Compound, Space group, System, Functional, Remark, Result
AgCuIn4, I422, "(100) surface, 6.8 Å film", GGA-PBE, doubtful, average DOS within approximately ±0.2 eV of the Fermi level 0.388 states/eV per atom
Ge₃C(101̄0), P6₃mc, 6.2 Å slab, r2SCAN+rVV10, -, average DOS within approximately ±0.2 eV of the Fermi level 0.455 states/eV per atom
CoN(110), F4̄3m, 9.0 Å slab, GGA-PBE, -, average DOS within approximately ±0.2 eV of the Fermi level 0.630 states/eV per atom
NiFe, R-3m, "(11-20) surface, 5.0 Å film", r2SCAN meta-GGA, -, average DOS within approximately ±0.2 eV of the Fermi level 0.952 states/eV per atom; spin polarisation of the electronic states near the Fermi level -68.46 %; largest on-site spin moment 3.194 μB
HfTiGe2Si2, F222, -, AM05, -, average DOS within approximately ±0.2 eV of the Fermi level 0.345 states/eV per atom
B2 NiAl(110), Pm3̄m, 10.1 Å slab, PW91, -, average DOS within approximately ±0.2 eV of the Fermi level 0.506 states/eV per atom
purple plague (AuAl2), Fm-3m, "(111) surface, 3.5 Å film", GGA-PBEsol, -, average DOS within approximately ±0.2 eV of the Fermi level 0.398 states/eV per atom
TiWRuCu(110), P4mm, 4.4 Å slab, GGA-PBEsol, -, average DOS within approximately ±0.2 eV of the Fermi level 0.909 states/eV per atom
ZrTiN₂(110), P4/mmm, 8.9 Å slab, r2SCAN meta-GGA, -, average DOS within approximately ±0.2 eV of the Fermi level 0.425 states/eV per atom
CoAgAl₂(110), P4/mmm, 8.0 Å slab, GGA-PBEsol, -, average DOS within approximately ±0.2 eV of the Fermi level 0.493 states/eV per atom; spin polarisation of the electronic states near the Fermi level -4.03 %; largest on-site spin moment 0.051 μB
Ta₃GeSi₅, -, "thin (001)-oriented layer, thickness ≈ 13 Å, indexed as {0001} in the underlying hexagonal cell, Ga substituted for the outermost Si", GGA-PBEsol, -, average DOS within approximately ±0.2 eV of the Fermi level 0.480 states/eV per atom
Ag2In3, P-3m1, "(0001) surface, 5.8 Å film", DFT-LDA, doubtful, average DOS within approximately ±0.2 eV of the Fermi level 0.277 states/eV per atom
C49 TiSi2, Cmcm, "(100) surface, 7.0 Å film", r2SCAN meta-GGA, -, average DOS within approximately ±0.2 eV of the Fermi level 0.541 states/eV per atom
B2 ScCd(110), -, 9.9 Å slab, GGA-PBEsol, -, average DOS within approximately ±0.2 eV of the Fermi level 1.428 states/eV per atom
WMoO₄, Cmmm, -, GGA-PBEsol, -, average DOS within approximately ±0.2 eV of the Fermi level 0.290 states/eV per atom
CuZnSSe, P3m1, "(11-20) surface, 3.8 Å film", GGA-PBE, -, average DOS within approximately ±0.2 eV of the Fermi level 0.432 states/eV per atom
InSb₃Te₆, Cm, -, DFT-LDA, doubtful, average DOS within approximately ±0.2 eV of the Fermi level 0.109 states/eV per atom
MnB, -, "(001) film, about 8 Å thick", GGA-PBE, -, average DOS within approximately ±0.2 eV of the Fermi level 0.668 states/eV per atom; spin polarisation of the electronic states near the Fermi level 29.64 %; largest on-site spin moment 2.253 μB
PtZnAl₄, -, "thin (100)-oriented layer, ≈9 Å thick, Al → In substitution at the outermost Al sites", DFT-LDA, -, average DOS within approximately ±0.2 eV of the Fermi level 0.484 states/eV per atom
TiNbO4, Cmmm, "(100) surface, 13.2 Å film", DFT-LDA, -, average DOS within approximately ±0.2 eV of the Fermi level 0.488 states/eV per atom
Ni₂B(100), I4/mcm, 9.8 Å slab, GGA-PBEsol, -, average DOS within approximately ±0.2 eV of the Fermi level 0.719 states/eV per atom
NbH(001), I4/mmm, 11.8 Å slab, GGA-PBE, -, average DOS within approximately ±0.2 eV of the Fermi level 0.853 states/eV per atom
δ-TiH₂(111), -, 7.7 Å slab, GGA-PBE, -, average DOS within approximately ±0.2 eV of the Fermi level 0.758 states/eV per atom
VO₂, -, "thin (100)-oriented layer, ≈9 Å thick, O → Se substitution at the outermost O sites", RPBE, -, average DOS within approximately ±0.2 eV of the Fermi level 0.455 states/eV per atom; spin polarisation of the electronic states near the Fermi level 72.39 %; largest on-site spin moment 1.448 μB